DFT results

crystal & space group & case & functional & remark & result \\
\hline
Al$_2$Cu & - & (110)-cut slab, roughly 12 angstroms thick & MS2 & - & work function 4.54 eV \\
Sc$_2$AlN$_3$ & P-3m1, trigonal & neutral nitrogen monovacancy (VN) (next to 6 Sc), 24-atom simulation cell, with respect to the elemental phases & r²SCAN & doubtful: it includes the strain energy of another functional's geometry & defect formation energy 4.73 eV \\
(11-20)-oriented ordered SnSe$_{0.5}$Te$_{0.5}$ surface & R-3m, rhombohedral & 8.7 Å thick layer & PBEsol & - & calculated smallest direct gap 0.575 eV \\
(110)-oriented Li$_2$PdGa surface & F-43m, cubic & 12.8 Å thick layer & r²SCAN & - & density of states within about 0.2 eV of the Fermi level 0.410 states/eV per atom \\
BaPt$_2$S$_3$ & P4$_1$2$_1$2, tetragonal & - & PET-OMat-S (machine-learned potential) & - & energy of formation -0.99 eV per atom \\
Hf$_3$Zr$_2$SnO$_2$ & C2, monoclinic & - & PBEsol & doubtful: the cell and its end members may not have kept one structure & energy of mixing from Hf3Zr3O2 and Hf3Sn3O2 in the P321 structure -10.80 meV/atom \\
ordered Si$_{0.5}$Ge$_{0.5}$ & P1, triclinic & neutral germanium monovacancy (VGe) (site 1 of 6), supercell of 24 atoms, under silicon-rich conditions & r²SCAN & doubtful: it includes the strain energy of another functional's geometry & defect formation energy 3.26 eV \\
FePt$_2$Ni & Pmm2, orthorhombic & - & PBE & - & calculated band gap 0.00 eV \\
MgScAlO4 & R3m & - & SevenNet-l3i5 (machine-learned potential) & - & volume 11.1 Å³ per atom \\
(111)-oriented LiGa$_3$ surface & Pm-3m, cubic & 7.0 Å thick layer & PBE & - & work function 3.92 eV \\
In2SeS & P3m1 & sheet, 1 layer & HSE06@PBE & doubtful & ionization potential 6.78 eV \\
(0001)-oriented lonsdaleite-type Sn surface & - & H-terminated 11.4 Å slab & PBEsol & - & density of states within about 0.2 eV of the Fermi level 0.028 states/eV per atom; surface energy relative to the bulk and H2 molecules 0.373 J/m² \\
Hf$_2$ZrGeSi$_2$N$_8$ & C2, monoclinic & - & AM05 & doubtful: it includes the strain energy of another functional's geometry & energy of formation -1.09 eV per atom \\
NaO$_3$Cl & P2$_1$/m, monoclinic & - & HSE06@PBE & - & calculated smallest direct gap 6.862 eV \\
rock-salt HfN & Fm-3m & - & r²SCAN & - & density of states within about 0.4 eV of the Fermi level 0.282 states/eV per atom \\
ZrGeO4 & I-4m2 & (100) surface, 7.7 Å film & HSEsol & - & calculated smallest direct gap 4.594 eV \\